Simulation summary

Within r2SCAN meta-GGA, Rh on Mg's site in MgO (space group Fm-3m) (charge +1) is found to have a distance of the rhodium atom from its nominal lattice position of 0.00 angstrom.

Within r2SCAN meta-GGA, a Rh_Al center in corundum (Al2O3) (neutral charge state) is found to have a distance of the rhodium atom from its nominal lattice position of 0.07 angstrom.